Simulation summary

According to r2SCAN + SOC, orthorhombic Nb₂Ba₂TeO₁₀ in Pbca has a VB spin splitting of 0.00 meV, a VB spin-splitting coefficient α of 0.00 eV Å, a CB spin splitting of 0.00 meV and a CB spin-splitting coefficient α of 0.00 eV Å.
According to r2SCAN + SOC, tetragonal CdHg₂PbF₈ in I4̄m2 has a VB spin splitting of 0.00 meV and a CB spin splitting of 0.00 meV.
At the r2SCAN + SOC level, AsTeAt in P3m1 shows a VB spin splitting of 130 meV, a CB spin splitting of 400 meV and a CB spin-splitting coefficient α of 4.0 eV Å.
According to r2SCAN + SOC, monoclinic Pb₂CaO₂Cl₂ in C2/m has a VB spin splitting of 0.00 meV, a VB spin-splitting coefficient α of 0.00 eV Å, a CB spin splitting of 0.00 meV and a CB spin-splitting coefficient α of 0.00 eV Å.
At the r2SCAN + SOC level, rhombohedral Na₂RbSbBr₆ in R3 shows a VB spin splitting of 67 meV, a split-off gap in the conduction band of 0.48 eV and a CB spin splitting of 110 meV.
According to r2SCAN + SOC, triclinic Sr₂NpO₆H in P1 has a VB spin splitting of 160 meV, a CB spin splitting of 33 meV and a CB spin-splitting coefficient α of 0.10 eV Å.
According to r2SCAN + SOC, monoclinic KRb₅F₆ in C2/m has a VB spin splitting of 0.00 meV, a VB spin-splitting coefficient α of 0.00 eV Å, a CB spin splitting of 0.00 meV and a CB spin-splitting coefficient α of 0.00 eV Å.
At the r2SCAN + SOC level, rhombohedral InAgS₂ in R3̄m shows a VB spin splitting of 0.00 meV, a VB spin-splitting coefficient α of 0.00 eV Å, a CB spin splitting of 0.00 meV and a CB spin-splitting coefficient α of 0.00 eV Å.
At the r2SCAN + SOC level, orthorhombic Zr₂SrBaO₆ in Cmmm shows a VB spin splitting of 0.00 meV, a VB spin-splitting coefficient α of 0.00 eV Å, a CB spin splitting of 0.00 meV and a CB spin-splitting coefficient α of 0.00 eV Å.
At the r2SCAN + SOC level, trigonal Zn₂MgF₆ in P3̄1m shows a VB spin splitting of 0.00 meV, a VB spin-splitting coefficient α of 0.00 eV Å, a CB spin splitting of 0.00 meV and a CB spin-splitting coefficient α of 0.00 eV Å.
At the r2SCAN + SOC level, KLiZn2Cl6 in C2/c shows a VB spin splitting of 0.00 meV, a VB spin-splitting coefficient α of 0.00 eV Å, a CB spin splitting of 0.00 meV and a CB spin-splitting coefficient α of 0.00 eV Å.
At the r2SCAN + SOC level, monoclinic NaGeSe₂ in P2/m shows a VB spin splitting of 0.00 meV, a VB spin-splitting coefficient α of 0.00 eV Å, a CB spin splitting of 0.00 meV and a CB spin-splitting coefficient α of 0.00 eV Å.